Computed values

* InGaZnO4 (amorphous, low density, 4.75 g/cm³), Ga atom (neighbours O at 1.83, 1.89 and 1.90 Å; H at 1.55 Å; nearest metal Zn at 3.06 Å; 1.55 Å from the defect) at interstitial H (charge -1; as H on metal; nearest metals Ga at 1.6 Å, In at 2.9 Å, Zn at 2.9 Å, In at 3.1 Å and Zn at 3.1 Å): r²SCAN (remark: not checked against measurements; a learned potential made the glass; the structure isn't a minimum in HSE06; usually not the lowest form at this charge; includes a lasting rearrangement of the glass; without the cell's charged background, about 0.2 eV higher per unit of positive charge; with the core hole its sign may differ) initial-state ΔBE(Ga 1s) vs. the Ga mean in the defect-free film -0.09 eV, Ga 1s binding energy shift in the initial-state approximation, relative to the same atom without the defect -0.15 eV